{"formula": "TiN(001)/amorphous SiO2/TiN(001) with an excess of 1.7 O atoms nm⁻²", "case": "Ti atom (bonded to 5 N at 2.02 to 2.14 Å and 1 H at 2.08 Å; bonded to the added H; in the electrode's outer plane) at H on O's site (2.0 Å into the amorphous SiO2 from the electrode's outer plane) in a stack", "xc": "PBEsol ΔSCF on r2SCAN geometries", "remark": "atoms' shifts narrowly missed their lab check; one small model of the interface", "Fermi-level-referenced Ti 2p3/2 binding energy (calibrated with one measured line) [eV]": 455.61, "Ti 2p XPS chemical shift from the mean line of the electrode interior in the defect-free stack [eV]": 0.07, "initial-state contribution to the Ti 2p core-level shift relative to the mean line position inside the electrode without the defect [eV]": 0.07, "final-state (FS) part of the titanium 2p photoemission shift from the average line inside the electrode before the defect is introduced [eV]": 0.00}
{"formula": "bare anatase-phase TiO2 (101) substrate", "case": "surface Ti atom (bonded to 5 O, and to O of the adsorbate; 0.8 Å below the adsorbate-free surface's top heavy atom) beside adsorbed atomic O, surface coverage 0.86 nm⁻²", "xc": "PBEsol ΔSCF on r2SCAN+rVV10 geometries", "remark": "its calibration, in a metal, may not carry over; less sure for a transition metal in a compound", "Ti 2p3/2 binding energy (referenced to the vacuum level of the adsorbate-free surface, calibrated to one measured line) [eV]": 462.84}
{"formula": "bare C54-TiSi2(001)", "case": "surface Ti atom (bonded to H and 8 Si, and to C of the adsorbate; level with the adsorbate-free surface's top heavy atom) beside intact adsorbed dicobalt hexacarbonyl tert-butylacetylene, coverage 0.64 per nm²", "xc": "RPBE ΔSCF on r2SCAN+rVV10 geometries", "remark": "its lab check passed, but had no case like this; the thin slab distorts; the surface is metastable, as it has a lower form; partly dissociated, with a bond stretched by over 18%; its calibration, in a metal, may not carry over", "Ti 2p3/2 BE (vs. E_F, one-point calibration to experiment) [eV]": 453.77}
{"formula": "bare TiN(100)", "case": "surface Ti atom (bonded to 5 N, and to Cl of the adsorbate; 0.1 Å below the adsorbate-free surface's top heavy atom; one of 2 alike) beside the adsorbed product of the step TiCl3* → TiCl2* + Cl* (earlier: TiCl4 dissociates at its bond to Cl), coverage 0.86 per nm²", "xc": "PBEsol ΔSCF on r2SCAN+rVV10 geometries", "remark": "its lab check passed, but had no case like this; its calibration, in a metal, may not carry over; the product may have lower forms", "Ti 2p3/2 BE (vs. E_F, one-point calibration to experiment) [eV]": 454.85}